Computed values

La2Cu2O2TeS (space group P4mm, no. 99), N at the S position (N_S) by r2SCAN with HSE06 band edges (remark: further charges may be stable) => unpaired electrons (charge 0) 1, unpaired electrons (charge -1) 0.00
zinc metavanadate (space group Pbcn, no. 60), vacant vanadium site (Va_V) by r2SCAN with HSE06 band edges => unpaired electrons (charge +1) 0.00, unpaired electrons (charge 0) 1, unpaired electrons (charge -1) 0.00, unpaired electrons (charge -2) 1, unpaired electrons (charge -3) 0.00, unpaired electrons (charge -4) 1
Sr3AlAs3 (space group Cmce), Al vacancy by r2SCAN+rVV10 with HSE06 band edges (remark: further charges may be stable) => unpaired electrons (charge +3) 0.00, unpaired electrons (charge +1) 0.00, unpaired electrons (charge -2) 1, unpaired electrons (charge -3) 0.00
CaGe(BO3)2 (space group R-3, no. 148), Be at the B position (Be_B) by r2SCAN with HSE06 band edges (remark: further charges may be stable) => unpaired electrons (charge +2) 1, unpaired electrons (charge 0) 1, unpaired electrons (charge -1) 0.00
KPt2S3 (space group R-3m, no. 166), P at the S position (P_S) by r2SCAN with HSE06 band edges => unpaired electrons (charge +1) 0.00, unpaired electrons (charge 0) 1, unpaired electrons (charge -1) 0.00
CdInSbTe (space group R3m, no. 160), vacant Cd site (Va_Cd) by r2SCAN+rVV10 with HSE06 band edges (remark: further charges may be stable) => unpaired electrons (charge -1) 1, unpaired electrons (charge -2) 0.00
polonium(IV) oxide (space group Fm-3m, no. 225), native Po interstitial (Po_i) by r2SCAN with HSE06 band edges => unpaired electrons (charge +6) 0.00, unpaired electrons (charge +5) 1, unpaired electrons (charge +4) 0.00, unpaired electrons (charge +2) 0.00
ordered Ba0.5Ca0.5Ga2O4 (space group Imm2, no. 44), Ca-on-Ba antisite (Ca_Ba) by r2SCAN with HSE06 band edges => unpaired electrons (charge +1) 1, unpaired electrons (charge 0) 0.00
yttrium trifluoride (space group P63/m, no. 176), La at the Y position (La_Y) by r2SCAN with HSE06 band edges => unpaired electrons (charge 0) 0.00, unpaired electrons (charge -1) 1
HoMoB4 (space group Pbam, no. 55), vacant B site (Va_B), 4h site at (0.21, 0.81, 0.5) by r2SCAN with HSE06 band edges (remark: further charges may be stable) => unpaired electrons (charge +1) 0.00, unpaired electrons (charge 0) 1
Li7NbO6 (space group R3, no. 146), native Li interstitial (Li_i) by r2SCAN with HSE06 band edges (remark: further charges may be stable; The perfect crystal gains by a distortion that a defect or a carrier set off in another calculation, so it is probably unstable at 0 K, and these numbers are for the undistorted form) => unpaired electrons (charge +1) 0.00, unpaired electrons (charge 0) 1
Al2CS (space group I-42d, no. 122), Co at the Al position (Co_Al) by r2SCAN with HSE06 band edges => unpaired electrons (charge 0) 4, unpaired electrons (charge -1) 3